DFT results

cubic calcium difluoride, Pd replacing Ca / r2SCAN (remark: this charge state isn't settled) / nearest-neighbour Pd–F distance, charge state +2 1.95 Å / Pd dopant offset from the lattice site at q = +2 0.00 Å / nearest-neighbour Pd–F distance, charge state 0 1.97 Å / Pd dopant offset from the lattice site at q = 0 1.12 Å / nearest-neighbour Pd–F distance, charge state -1 2.28 Å / Pd dopant offset from the lattice site at q = -1 0.00 Å